Calculated properties

| Formula | Symmetry | Case | Method | Result |
|---|---|---|---|---|
| Hg2PtO4 | Pbam, #55 | spin-restricted | r2SCAN+D4 | volumetric mass density 12.10 g/cm^3; total density of states (TDOS) at E_F 0.058 per eV per atom |
| GdMgAu2 | P4/mmm | - | DFT-PBE | atomic volume 22 A^3/atom |